{"compound": "(100) NbNi3 surface", "space_group": "Pmmn", "system": "slab thickness = 8.4 Å", "method": "DFT-PBEsol", "mean NN distance [angstrom]": 2.486, "distance between the top and bottom atomic planes of the slab [angstrom]": 6.250, "closest atom–atom distance [angstrom]": 2.420}
{"compound": "Sn2Ge2H", "system": "two-dimensional structure, outermost H replaced by Cl", "method": "DFT-PBEsol", "mean NN distance [angstrom]": 2.449, "thickness between the outermost atoms [angstrom]": 15.85, "substituent–host NN distance in the slab [angstrom]": 2.332}
{"compound": "(010) TaVO5 surface", "space_group": "P21/m", "system": "slab thickness = 3.7 Å", "method": "DFT-r2SCAN", "mean NN distance [angstrom]": 1.761, "distance between the top and bottom atomic planes of the slab [angstrom]": 2.213, "closest atom–atom distance [angstrom]": 1.626}
{"compound": "(110) rock-salt CdS surface", "space_group": "Fm-3m", "system": "slab thickness = 17.2 Å", "method": "DFT-PBEsol", "mean NN distance [angstrom]": 2.631, "distance between the top and bottom atomic planes of the slab [angstrom]": 15.30, "closest atom–atom distance [angstrom]": 2.566}
{"compound": "CeCo2Si2", "space_group": "I4/mmm", "system": "(100) surface, 3.9 Å film", "method": "DFT-PBEsol", "mean NN distance [angstrom]": 2.206, "distance between the top and bottom atomic planes of the slab [angstrom]": 2.660, "closest atom–atom distance [angstrom]": 2.203}
{"compound": "(100) TaW surface", "space_group": "C2/m", "system": "slab thickness = 11.2 Å", "method": "DFT-PBEsol", "mean NN distance [angstrom]": 2.689, "distance between the top and bottom atomic planes of the slab [angstrom]": 9.513, "closest atom–atom distance [angstrom]": 2.602}
{"compound": "(100) GeSc2Se2Te2 surface", "space_group": "Imm2", "system": "slab thickness = 8.4 Å", "method": "DFT-PBEsol", "mean NN distance [angstrom]": 2.657, "distance between the top and bottom atomic planes of the slab [angstrom]": 6.752, "closest atom–atom distance [angstrom]": 2.531}
{"compound": "(100) MgCdHg3S5 surface", "space_group": "Imm2", "system": "slab thickness = 4.1 Å", "method": "DFT-r2SCAN", "mean NN distance [angstrom]": 2.443, "distance between the top and bottom atomic planes of the slab [angstrom]": 3.039, "closest atom–atom distance [angstrom]": 2.378}
{"compound": "K2BiSbTe4", "space_group": "C2/m", "system": "(010) surface, 4.5 Å film", "method": "DFT-PBEsol", "mean NN distance [angstrom]": 2.972, "distance between the top and bottom atomic planes of the slab [angstrom]": 2.534, "closest atom–atom distance [angstrom]": 2.774}
{"compound": "ZrSeTe", "space_group": "P3m1", "system": "two-dimensional structure, 2 layers thick", "method": "PBE+D3(BJ)", "mean NN distance [angstrom]": 2.748, "thickness between the outermost atoms [angstrom]": 9.777, "mean interlayer d-spacing [angstrom]": 6.355}
{"compound": "2H-SnS2", "space_group": "P-3m1", "system": "sheet, 1 layer", "method": "PBE+D3(BJ)", "mean NN distance [angstrom]": 2.584, "thickness between the outermost atoms [angstrom]": 2.970, "a-axis lattice constant [angstrom]": 3.662}
{"compound": "ZrNb", "space_group": "P21/m", "system": "(001) surface, 11.3 Å film", "method": "DFT-PBEsol", "mean NN distance [angstrom]": 2.776, "distance between the top and bottom atomic planes of the slab [angstrom]": 9.516, "closest atom–atom distance [angstrom]": 2.727}
{"compound": "GeBi2S2Te2", "space_group": "R3m", "system": "sheet, 2 layers", "method": "rev-vdW-DF2", "mean NN distance [angstrom]": 2.878, "thickness between the outermost atoms [angstrom]": 23.97, "mean interlayer d-spacing [angstrom]": 13.34}
{"compound": "Ge2CrWTe6", "system": "two-dimensional structure", "method": "DFT-PBEsol", "mean NN distance [angstrom]": 2.601, "thickness between the outermost atoms [angstrom]": 3.432, "a-axis lattice constant [angstrom]": 6.802, "avg. distance from Cr to its 6 NNs [angstrom]": 2.724, "avg. distance from W to its 6 NNs [angstrom]": 2.752}
{"compound": "HfNi", "system": "slab model of the (001) surface, thickness of about 10 Å, with substitution of the outermost Hf by Zr", "method": "DFT-PBE", "mean NN distance [angstrom]": 2.596, "thickness between the outermost atoms [angstrom]": 8.037, "substituent–host NN distance in the slab [angstrom]": 2.578}
{"compound": "CaPd2As2", "system": "(100) film, about 9 Å thick (on the ordered crystal's own axes), with P for the outermost As", "method": "DFT-PBEsol", "mean NN distance [angstrom]": 2.485, "thickness between the outermost atoms [angstrom]": 6.395, "substituent–host NN distance in the slab [angstrom]": 2.367}
{"compound": "(010) MgCd2SeTe2 surface", "space_group": "Cm", "system": "slab thickness = 11.2 Å", "method": "DFT-r2SCAN", "mean NN distance [angstrom]": 2.653, "distance between the top and bottom atomic planes of the slab [angstrom]": 9.609, "closest atom–atom distance [angstrom]": 2.496}
{"compound": "(11-20) Mo2Co2NiSi4 surface", "space_group": "P3m1", "system": "slab thickness = 7.5 Å", "method": "DFT-PBEsol", "mean NN distance [angstrom]": 2.293, "distance between the top and bottom atomic planes of the slab [angstrom]": 5.880, "closest atom–atom distance [angstrom]": 2.240}
{"compound": "Mn2P", "space_group": "P-62m", "system": "(10-10) surface, 15.6 Å film", "method": "DFT-PBEsol", "mean NN distance [angstrom]": 2.285, "distance between the top and bottom atomic planes of the slab [angstrom]": 14.17, "closest atom–atom distance [angstrom]": 2.219}
{"compound": "(010) ZrTiN surface", "space_group": "Cmmm", "system": "slab thickness = 7.7 Å", "method": "DFT-PBE", "mean NN distance [angstrom]": 2.138, "distance between the top and bottom atomic planes of the slab [angstrom]": 6.647, "closest atom–atom distance [angstrom]": 2.100}
{"compound": "(110) NbTaC2 surface", "space_group": "P4/mmm", "system": "slab thickness = 8.9 Å", "method": "DFT-PBEsol", "mean NN distance [angstrom]": 2.127, "distance between the top and bottom atomic planes of the slab [angstrom]": 6.756, "closest atom–atom distance [angstrom]": 2.039}
{"compound": "W2MoTe3Se3", "system": "two-dimensional structure", "method": "DFT-PBE", "mean NN distance [angstrom]": 2.605, "thickness between the outermost atoms [angstrom]": 3.742, "a-axis lattice constant [angstrom]": 3.435, "b [angstrom]": 17.80, "avg. distance from Te to its 3 NNs [angstrom]": 2.726}
{"compound": "(101) SrCaF4 surface", "space_group": "P4/mmm", "system": "slab thickness = 9.7 Å", "method": "DFT-PBEsol", "mean NN distance [angstrom]": 2.383, "distance between the top and bottom atomic planes of the slab [angstrom]": 8.093, "closest atom–atom distance [angstrom]": 2.347}
{"compound": "(11-20) FePd surface", "space_group": "R-3m", "system": "slab thickness = 4.1 Å", "method": "DFT-PBE", "mean NN distance [angstrom]": 2.531, "distance between the top and bottom atomic planes of the slab [angstrom]": 2.711, "closest atom–atom distance [angstrom]": 2.311}